First-principles data

rev-vdW-DF2 gives the band of the symmetric Si-H stretch of SiH3 bonded to Ge (one mode per cell) at the reacting site after the step Si2H6(g) → SiH3* + SiH3* (at two bonded surface atoms (bare Si and bare Ge)) on otherwise H-covered Si(110) (1.3 nm² cell) (remark: not checked against measurements; the product may have lower forms) an IR band intensity per simulation cell (electric field along the surface normal) of 38 km/mol.